Calculations on a Ga atom (bonded to 4 O; 3.53 Å from the defect) at an O vacancy (charge +2; the missing O was bonded to 2 In, 1 Ga and 1 Zn; nearest metals In at 2.3 Å, Zn at 2.5 Å, In at 3.0 Å, Ga at 3.3 Å and Ga at 3.4 Å) in amorphous InGaZnO$_{4}$ quenched at 270 K/ps with r2SCAN (remark: not checked against measurements; a learned potential made the glass; includes a lasting rearrangement of the glass; without the cell's charged background, about 0.2 eV higher per unit of positive charge; with the core hole its sign may differ) yield a Ga 1s XPS binding energy shift (initial-state approximation) referenced to the mean of all Ga sites in the defect-free film of 0.07 eV and an initial-state Ga 1s core-level binding energy shift relative to the same atom in the defect-free structure of -0.03 eV.